Computed values

Within r²SCAN, Pr3Si2O7Cl3 in P21 is found to have an electron occupation of the 5d subshell per praseodymium atom of 1.2, a VBM-referenced center of mass of the occupied Pr 5d partial DOS of -2.43 eV, an electron occupation of the 3p subshell per silicon atom of 0.9, a VBM-referenced center of mass of the occupied Si 3p partial DOS of -3.91 eV, an electron occupation of the 2p subshell per oxygen atom of 5.0 and a VBM-referenced center of mass of the occupied O 2p partial DOS of -2.27 eV.
K3CeSc3Se8 in R-3m was studied in r2SCAN+rVV10, where its electron occupation of the 3p subshell per potassium atom equals 6.0, its VBM-referenced center of mass of the occupied K 3p partial DOS equals -13.32 eV, its electron occupation of the 5d subshell per cerium atom equals 2.2, its electron occupation of the 4f subshell per cerium atom equals 1.0, its VBM-referenced center of mass of the occupied Ce 4f partial DOS equals -0.65 eV and its electron occupation of the 3d subshell per scandium atom equals 1.6.
Within r²SCAN, TiNi6Al in P4/mmm is found to have an electron occupation of the 3d subshell per titanium atom of 3.0, an occupied Ti 3d band center relative to the Fermi level of -2.74 eV, an electron occupation of the 3d subshell per nickel atom of 8.9, an occupied Ni 3d band center relative to the Fermi level of -2.05 eV, an electron occupation of the 3p subshell per aluminum atom of 2.5 and an occupied Al 3p band center relative to the Fermi level of -4.34 eV.
Ba2Au4ZnGa3 in P-4m2 was studied in r²SCAN, where its electron occupation of the 4s subshell per gallium atom equals 1.6, its occupied Ga 4s band center relative to the Fermi level equals -6.15 eV, its electron occupation of the 4p subshell per gallium atom equals 2.6 and its occupied Ga 4p band center relative to the Fermi level equals -2.81 eV.
C4H10O2SSn in Pnma was studied in r2SCAN+rVV10, where its electron occupation of the 2p subshell per carbon atom equals 3.0, its VBM-referenced center of mass of the occupied C 2p partial DOS equals -4.21 eV, its electron occupation of the 2p subshell per oxygen atom equals 4.7, its VBM-referenced center of mass of the occupied O 2p partial DOS equals -3.69 eV, its electron occupation of the 3p subshell per sulfur atom equals 4.6 and its VBM-referenced center of mass of the occupied S 3p partial DOS equals -1.59 eV.
Within r2SCAN+rVV10, Fr4AuI3 in Cmmm is found to have an electron occupation of the 5d subshell per gold atom of 10, a VBM-referenced center of mass of the occupied Au 5d partial DOS of -1.06 eV, an electron occupation of the 5p subshell per iodine atom of 5.7 and a VBM-referenced center of mass of the occupied I 5p partial DOS of -0.90 eV.
Within r²SCAN, PdAu2Bi in P4/mmm is found to have an electron occupation of the 4d subshell per palladium atom of 9.4, an occupied Pd 4d band center relative to the Fermi level of -2.18 eV, an electron occupation of the 5d subshell per gold atom of 9.7, an occupied Au 5d band center relative to the Fermi level of -4.39 eV, an electron occupation of the 6s subshell per bismuth atom of 1.9 and an occupied Bi 6s band center relative to the Fermi level of -11.00 eV.
Cs3Pm3NpS8 in R-3m was studied in r2SCAN+rVV10, where its electron occupation of the 5p subshell per cesium atom equals 6.0, its VBM-referenced center of mass of the occupied Cs 5p partial DOS equals -8.26 eV, its electron occupation of the 5d subshell per promethium atom equals 1.8, its electron occupation of the 6d subshell per neptunium atom equals 2.3, its electron occupation of the 5f subshell per neptunium atom equals 3.9 and its VBM-referenced center of mass of the occupied Np 5f partial DOS equals -0.78 eV.